formula, symmetry, system, theory, remark, E_form [eV per atom]
HfZr2N3, No. 11, -, PET-MAD-S 1.6 (machine-learned potential), -, -1.96
Pb2HfTiO6, P4/mmm, -, DFT-PBE, -, -2.42
Mg3CdZn4O8, No. 6, -, DFT-r2SCAN, doubtful: it includes the strain energy of another functional's geometry, -2.05
SbNbS4, No. 65, -, DFT-r2SCAN, doubtful: it includes the strain energy of another functional's geometry, -0.56
CdHgZnTe3, No. 44, -, AM05, doubtful: it includes the strain energy of another functional's geometry, -0.26
PbTi2SnO6, No. 225, -, DFT-PBEsol, -, -2.36
HfZr4NbN6, No. 8, -, optB86b-vdW, doubtful: it includes the strain energy of another functional's geometry, -1.86
Re3Se5S, -, freestanding sheet, DFT-PBE, -, -0.18
BaAl2TiO6, No. 44, -, DFT (LDA), doubtful: it includes the strain energy of another functional's geometry, -3.24
Ca2BiNbO6, P4/mmm, -, optB86b-vdW, doubtful: it includes the strain energy of another functional's geometry, -2.27
ZrPCl, P3m1, -, PBE+D3(BJ), -, -1.16
Al5GaAs6, No. 157, -, DFT-r2SCAN, doubtful: it includes the strain energy of another functional's geometry, -0.59